Simulation summary

[DFT-HSE06] Ge2Sb2Se5 in #8, uniaxial strain ∥ [100]: +0.5% (remark: doubtful: the cells may differ in a second way, such as a distortion that only some of them made, so their differences needn't come from the stated change): calculated E_g = 0.27 eV
[vdW-DF3-opt1] CuZrN2 in #156: average DOS within approximately ±0.2 eV of the Fermi level = 0.938 states/eV per atom, average Fermi velocity = 2.459 10⁵ m/s
[rVV10] Si2H2Cl4 in P21/c (remark: without LO-TO splitting): top zone-centre optical mode = 2212 cm-1
[DFT-r2SCAN] Zr2Pt2GaBi in #122: cell volume per atom = 21.4 Å3/atom
[MACE-MPA-0 (machine-learned potential)] NiCuAl in #74: K_0 = 139 GPa
[DFT-PBEsol] In2GaAlP4 in #160, (0001) plane strained biaxially by -0.8%: calculated E_g^dir = 0.870 eV
[MACE-MPA-0 (machine-learned potential)] LiBeP in #194: elastic tensor component C44 = 23.63 GPa, Poisson's ratio (Voigt–Reuss–Hill average) = 0.242, longitudinal wave velocity of the polycrystalline aggregate = 8.204 km/s, isotropic aggregate V_S = 4.787 km/s, Debye temperature (elastic) = 646.6 K
[DFT-r2SCAN] Fe6Sc2N in P4/mmm: net spin moment = 1.34 μ_B/atom